chalcopyrite copper gallium diselenide was studied in DFT (r2SCAN), where its bulk modulus K equals 70 GPa. As measured, CuGaSe2 (I-42d) has a bulk modulus of 71 GPa (chalcopyrite).
Within hybrid DFT (HSE06), CaScAu2Ga2 in #164 (at 2 GPa) (remark: without LO-TO splitting) is found to have an ω_max(Γ) of 232 1/cm.
Within r2SCAN+rVV10, CdSnGeO4 in #26 is found to have an electron effective mass of 1.27 m_0.
Within optB88-vdW, Nb2WAl in #123 is found to have a mean density of states in a window of roughly ±0.4 eV centred on EF of 0.766 states/eV per atom.
Within DFT (LDA), HfTa2W3C6 in P4/mmm (on the lattice of HfTa2Nb3C6) is found to have a mean density of states in a window of roughly ±0.4 eV centred on EF of 0.419 states/eV per atom.
Within SevenNet-l3i5 (machine-learned potential), Mn2As5P3 in #1 is found to have a θD from the mean sound velocity of 330.3 K.
magnesium thiogallate in #63 was studied in rMS-RPBEl, where its direction-averaged hole mass mh (harmonic mean) equals 0.599 m_0.
Within hybrid DFT (HSE06), BeMg3SeTeS2 in #8 is found to have a calculated smallest direct gap of 3.427 eV.